First-principles data

non-crystalline InGaZnO4 formed by cooling at 3 kelvin per picosecond, pristine structure; HSE06 on r2SCAN geometries (remark: such values missed their lab check; a learned potential made the glass); mean size of the quadrupole coupling C_Q of ¹⁷O (mean over 8 quenched samples): 3.79 MHz; mean size of the quadrupole coupling C_Q of ¹⁷O (lowest of 8 quenched samples): 3.47 MHz; mean size of the quadrupole coupling C_Q of ¹⁷O (highest of 8 quenched samples): 4.00 MHz; scatter (1σ) of the mean size of the quadrupole coupling C_Q of ¹⁷O (over 8 quenched samples): 0.16 MHz; mean size of the quadrupole coupling C_Q of ⁶⁷Zn (mean over 8 quenched samples): 22.2 MHz; mean size of the quadrupole coupling C_Q of ⁶⁷Zn (lowest of 8 quenched samples): 21.3 MHz
amorphous In-Ga oxide (In:Ga = 2:1), 108 O atoms, defect-free, quenched sample 8; r2SCAN with semicore states (remark: such values missed their lab check; a learned potential made the glass); mean size of the quadrupole coupling C_Q of ¹⁷O (over all): 3.40 MHz; mean size of the quadrupole coupling C_Q of ¹⁷O (over the 43 bonded to 3 metals): 4.67 MHz; mean size of the quadrupole coupling C_Q of ¹⁷O (over the 64 bonded to 4 metals): 2.58 MHz
amorphous In-Ga-Zn oxide (In:Ga:Zn = 2:1:3), 90 O atoms, defect-free, quenched sample 6; LAK on r2SCAN geometries (remark: such values missed their lab check; a learned potential made the glass); mean size of the quadrupole coupling C_Q of ¹⁷O (over all): 2.89 MHz; mean size of the quadrupole coupling C_Q of ¹⁷O (over the 22 bonded to 3 metals): 4.33 MHz; mean size of the quadrupole coupling C_Q of ¹⁷O (over the 65 bonded to 4 metals): 2.45 MHz; mean size of the quadrupole coupling C_Q of ¹⁷O (over the 3 bonded to 5 metals): 1.78 MHz
a-Ga-Zn-O (cation ratio Ga:Zn = 1:2), 84 O atoms, defect-free, melt-quenched sample 5; r2SCAN with semicore states (remark: such values missed their lab check; a learned potential made the glass); mean size of the quadrupole coupling C_Q of ¹⁷O (over all): 3.63 MHz; mean size of the quadrupole coupling C_Q of ¹⁷O (over the 43 bonded to 3 metals): 4.71 MHz; mean size of the quadrupole coupling C_Q of ¹⁷O (over the 40 bonded to 4 metals): 2.52 MHz